Calculations on the 96 O atoms in amorphous InGaZnO4 of low density (5.53 g/cm³) (defect-free, quenched sample 8) with DFT-r2SCAN (remark: such values missed their lab check; a learned potential made the glass) yield an avg. ¹⁷O QCC magnitude (C_Q, all sites) of 3.99 MHz, a mean oxygen-17 quadrupolar coupling magnitude C_Q for the 57 atoms with 3 metal nearest neighbours of 4.94 MHz and a mean oxygen-17 quadrupolar coupling magnitude C_Q for the 39 atoms with 4 metal nearest neighbours of 2.60 MHz.